First-principles data

InGaZnO4 (space group P2/m, no. 10), Ga_Zn–Zn_Ga, Ga and Zn ordered in rows, charge +1, spin 1/2, about C1 symmetry, nucleus: In with 6 O at 2.15 to 2.21 Å, 4.68 Å from the atom with the most spin; r2SCAN on HSE06 geometries; ¹¹⁵In nuclear quadrupole coupling constant: 135 MHz; spin-up minus spin-down electron count in the atom's Voronoi cell: 0.000 electrons
c-In2O3, point defect F_i, charge 0, spin 1/2, about C1 symmetry, nucleus: In with 6 O at 2.12 to 2.27 Å, 2.27 Å from the atom with the most spin; HSE06; ¹¹⁵In nuclear quadrupole coupling constant: 124 MHz; electric field gradient asymmetry parameter: 0.67; spin-up minus spin-down electron count in the atom's Voronoi cell: -0.004 electrons; net s-electron spin within the atom's projector augmented-wave sphere: -0.003 electrons; p-orbital spin population in the atom's PAW sphere: -0.004 electrons